## monoclinic IGZO (space group #10), lithium–fluorine complex (Li_Zn–F_O), q = 0 defect on the O lattice site having 1 Zn at d = 1.98 Å and 3 In at d = 2.15–2.17 Å, Ga/Zn row-ordered cell
r2SCAN meta-GGA results
remark: such values missed their lab check, which had only other elements
In 3d EB(defective) − EB(pristine) in the initial-state picture for an atom 2.9 Å from the defect centre: 0.34 eV
initial-state chemical shift of the In 3d binding energy with respect to the defect-free host, averaged over 2 atoms located 3.0 Å from the center of the defect: 0.33 eV
Zn 2p EB(defective) − EB(pristine) in the initial-state picture for an atom 3.4 Å from the defect centre: -0.13 eV
Ga 2p EB(defective) − EB(pristine) in the initial-state picture for an atom 3.8 Å from the defect centre: -0.23 eV
Ga 2p EB(defective) − EB(pristine) in the initial-state picture for an atom 3.9 Å from the defect centre: -0.23 eV
Zn 2p EB(defective) − EB(pristine) in the initial-state picture for an atom 3.9 Å from the defect centre: -0.20 eV

## bixbyite indium oxide, hydrogen–vacancy complex (Hᵢ–v_O), in the q = +1 charge state
r2SCAN meta-GGA results
remark: such values missed their lab check, which had only other elements; the H fills the vacancy
In 3d EB(defective) − EB(pristine) in the initial-state picture for an atom 2.1 Å from the defect centre: 0.69 eV
In 3d EB(defective) − EB(pristine) in the initial-state picture for an atom 2.2 Å from the defect centre: 0.68 eV
indium 3d initial-state core-level shift (CLS) in binding energy with respect to the pristine crystal, for the one atom with the lower value among 2 inequivalent types 2.4 Å from the center of the defect: 0.64 eV
initial-state In 3d core-level shift (CLS, binding-energy scale) from pristine bulk for one atom in the shell 2.4 Å from the defect center, higher in value of the shell's 2 site classes: 0.70 eV

## indium phosphide, phosphorus–indium divacancy (v_P–v_In), in the q = -2 charge state
r2SCAN meta-GGA results
remark: such values missed their lab check, which had only other elements; one k-point can split like atoms by about 0.3 eV
initial-state chemical shift of the In 3d binding energy with respect to the defect-free host, averaged over 2 atoms located 2.8 Å from the center of the defect: 0.06 eV
initial-state chemical shift of the P 2p binding energy with respect to the defect-free host, averaged over 3 atoms located 2.9 Å from the center of the defect: -1.03 eV
In 3d EB(defective) − EB(pristine) in the initial-state picture for an atom 3.4 Å from the defect centre: 0.33 eV
initial-state chemical shift of the P 2p binding energy with respect to the defect-free host, averaged over 2 atoms located 4.1 Å from the center of the defect: -0.34 eV
initial-state chemical shift of the In 3d binding energy with respect to the defect-free host, averaged over 3 atoms located 4.2 Å from the center of the defect: -0.66 eV
indium 3d initial-state core-level shift (CLS) in binding energy with respect to the pristine crystal, for the one atom with the lower value among 2 inequivalent types 4.3 Å from the center of the defect: -0.69 eV